We ran rev-vdW-DF2//r2SCAN+rVV10 on the reaction O-Ni(C5H5)* + NH3 → O-Ni(NH2)* + CpH (co-reactant's ligand exchange; following O-H* + NiCp2 → O-Ni(C5H5)* + CpH; the grafted Ni is bonded to one O of the surface) on α-cristobalite SiO2(101) with 4.9 single silanols per nm² (1.63 nm² cell) (remark: r2SCAN+rVV10 missed its lab check on barriers) and found that its activation energy from the adsorbed state is 2.15 eV, its E_TS relative to separated reactants is 1.26 eV, its backward barrier from the adsorbed products is 0.70 eV and its max(E_j − E_i) over all states i and later states j of the reaction path, including the desorbed state is 2.31 eV.